chalcopyrite ZnSnP2 [I-42d] | HSE06 | calculated smallest valence-to-conduction band separation at the same k-point 1.68 eV | calculated SOC-corrected band gap 1.65 eV | calculated SOC-corrected minimum direct gap 1.65 eV [measured: band gap 1.45 eV (chalcopyrite), band gap 1.66 eV]
F2K2O5P2 [No. 15] | HSE06 | calculated smallest valence-to-conduction band separation at the same k-point 7.17 eV | calculated SOC-corrected band gap 7.10 eV